First-principles data

Crystal & Symmetry & System & Method & Remark & Result \\
\hline
Σ7 (321)[-111] symmetric tilt grain boundary in fcc Cu & - & tensile loading along the GB normal, 0 K, lateral cell constrained, 50 sites, minimum in-plane width 4.4 Å, GBs 12 Å apart, E$_{cut}$ = 450 eV, strain referred to the clean bicrystal length & r2SCAN meta-GGA & - & distance between the Cu–Cu neighbours stretched most by the load at the highest stress 3.70 Å; largest pore radius at the highest stress, measured to nuclear positions 2.3 Å; maximum sideways shift between adjacent atoms at the stress peak 0.4 Å \\
tetragonal CuAl$_{2}$ & I4/mcm & C16-type structure, tensile axis [001], uniaxial stress state & r2SCAN meta-GGA & - & separation of the neighboring copper atoms pulled apart most under tensile loading to 0% strain 2.403 Å; separation of the neighboring copper atoms pulled apart most under tensile loading to 1% strain 2.427 Å; separation of the neighboring copper atoms pulled apart most under tensile loading to 2.5% strain 2.463 Å; separation of the neighboring copper atoms pulled apart most under tensile loading to 5% strain 2.523 Å; separation of the neighboring copper atoms pulled apart most under tensile loading to 5.6% strain 2.539 Å; separation of the neighboring copper atoms pulled apart most under tensile loading to 6.2% strain 2.554 Å \\
CuBe & Pm-3m & in shear on (110) along [1-11], other stresses relaxed & r2SCAN meta-GGA & the structure may change to another form before the highest stress & interatomic distance of the Cu-Cu neighbours stretched most by the load at 20.1% strain in shear 3.067 Å; interatomic distance of the Cu-Cu neighbours stretched most by the load at 21% strain in shear 3.086 Å; interatomic distance of the Cu-Cu neighbours stretched most by the load at 24.5% strain in shear 3.158 Å; interatomic distance of the Cu-Cu neighbours stretched most by the load at 26.2% strain in shear 3.191 Å; interatomic distance of the Cu-Cu neighbours stretched most by the load at 28% strain in shear 3.222 Å \\